Simulation summary

Task: estimate the HSE06 result for Al on Hf's site next to interstitial H in monoclinic HfO2 [P21/c] (charge +1, spin 1/2, about C1 symmetry, nucleus: Hf with 7 O at 2.03 to 2.20 Å, 2.2 Å from the atom with the most spin) (remark: a lower, rearranged state exists; the isotropic part lacks core polarization).
Answer: isotropic hyperfine coupling constant of ¹⁷⁷Hf -15.6 MHz and ¹⁷⁷Hf anisotropic hyperfine parameter b (A∥ = a + 2b) -0.62 MHz